Calculated properties

[r2SCAN] LaAu₂Ge₂ [#139]: number of 5d electrons per lanthanum atom in filled states = 2.1, occupied La 5d band center relative to the Fermi level = -2.77 eV, number of 4f electrons per lanthanum atom in filled states = 0.2, occupied La 4f band center relative to the Fermi level = -1.94 eV, number of 5d electrons per gold atom in filled states = 9.6, occupied Au 5d band center relative to the Fermi level = -5.19 eV
[r2SCAN] Gd₃OsAl₃Ge₂ [#189]: number of 3p electrons per aluminum atom in filled states = 2.1, occupied Al 3p band center relative to the Fermi level = -3.25 eV, number of 4s electrons per germanium atom in filled states = 1.3, occupied Ge 4s band center relative to the Fermi level = -8.74 eV, number of 4p electrons per germanium atom in filled states = 3.0, occupied Ge 4p band center relative to the Fermi level = -2.54 eV
[r2SCAN] Ca₃Zn₂Sn₇ [#10]: number of 3d electrons per zinc atom in filled states = 10, occupied Zn 3d band center relative to the Fermi level = -8.01 eV, number of 5s electrons per tin atom in filled states = 1.7, occupied Sn 5s band center relative to the Fermi level = -7.24 eV, number of 5p electrons per tin atom in filled states = 3.1, occupied Sn 5p band center relative to the Fermi level = -2.89 eV
[r2SCAN] YMgRh₄Ga₂ [#123]: number of 4p electrons per gallium atom in filled states = 2.2, occupied Ga 4p band center relative to the Fermi level = -3.37 eV
[r2SCAN] CaSiO₃ [#12]: number of 3p electrons per silicon atom in filled states = 0.9, DOS-weighted average of E − E_VBM over occupied Si 3p states = -4.04 eV, number of 2p electrons per oxygen atom in filled states = 5.2, DOS-weighted average of E − E_VBM over occupied O 2p states = -2.23 eV
[r2SCAN+rVV10] LiCeBi₂ [#129]: number of 5d electrons per cerium atom in filled states = 2.1, number of 4f electrons per cerium atom in filled states = 1.2, occupied Ce 4f band center relative to the Fermi level = -0.30 eV, number of 6s electrons per bismuth atom in filled states = 1.7, occupied Bi 6s band center relative to the Fermi level = -10.43 eV, number of 6p electrons per bismuth atom in filled states = 3.6
[r2SCAN] TiPdSb [#189]: number of 3d electrons per titanium atom in filled states = 2.9, occupied Ti 3d band center relative to the Fermi level = -1.72 eV, number of 4d electrons per palladium atom in filled states = 9.4, occupied Pd 4d band center relative to the Fermi level = -3.83 eV, number of 5s electrons per antimony atom in filled states = 1.5, occupied Sb 5s band center relative to the Fermi level = -10.79 eV
[r2SCAN] LaCo2Cu [Pmmn]: number of 3d electrons per copper atom in filled states = 9.7, occupied Cu 3d band center relative to the Fermi level = -3.24 eV
[r2SCAN+rVV10] C₁₈H₁₈CuN₈O₁₆ [#2]: number of 3d electrons per copper atom in filled states = 9.2, DOS-weighted average of E − E_VBM over occupied Cu 3d states = -2.01 eV, number of 2p electrons per carbon atom in filled states = 2.5, DOS-weighted average of E − E_VBM over occupied C 2p states = -5.31 eV, number of 2p electrons per oxygen atom in filled states = 4.4, DOS-weighted average of E − E_VBM over occupied O 2p states = -3.84 eV
[r2SCAN+rVV10] NiPdTe6 [R-3]: number of 3d electrons per nickel atom in filled states = 8.8, occupied Ni 3d band center relative to the Fermi level = -2.65 eV, number of 4d electrons per palladium atom in filled states = 9.1, occupied Pd 4d band center relative to the Fermi level = -3.93 eV, number of 5s electrons per tellurium atom in filled states = 1.9, occupied Te 5s band center relative to the Fermi level = -11.68 eV
[r2SCAN] Na4Al3Si3O12Br [P-43n]: number of 3p electrons per aluminum atom in filled states = 0.7, DOS-weighted average of E − E_VBM over occupied Al 3p states = -3.20 eV, number of 3p electrons per silicon atom in filled states = 0.9, DOS-weighted average of E − E_VBM over occupied Si 3p states = -3.71 eV, number of 2p electrons per oxygen atom in filled states = 5.2, DOS-weighted average of E − E_VBM over occupied O 2p states = -2.12 eV
[r2SCAN+rVV10] Ca3BiP [P2/m]: number of 6s electrons per bismuth atom in filled states = 1.8, occupied Bi 6s band center relative to the Fermi level = -10.64 eV, number of 6p electrons per bismuth atom in filled states = 4.9, occupied Bi 6p band center relative to the Fermi level = -2.06 eV, number of 3p electrons per phosphorus atom in filled states = 5.0, occupied P 3p band center relative to the Fermi level = -2.40 eV